Simulation summary

When orthorhombic RuSrO₃ [Pnma, #62] (ε_biax = -2.4% in the (100) plane) is calculated with r²SCAN, the average DOS within approximately ±0.4 eV of the Fermi level is 0.794 states/eV per atom, the E_strain is 10.24 meV/atom and the direction-averaged in-plane stress σip (positive for tension) is -5.475 GPa.
When cubic GaNi₄CuSe₈ [F-43m, #216] (ε_biax = -1.5% in the (110) plane) is calculated with PBEsol (remark: doubtful), the strain perpendicular to the (110) plane is 1.587 %.
We ran PBEsol on SrMgF4 [R-3m] and found that its C44 is 54.13 GPa.
When rhombohedral GeBi₂S₂Te₂ [R3m, #160] is calculated with rev-vdW-DF2, the mean atomic volume is 27.5 A^3/atom.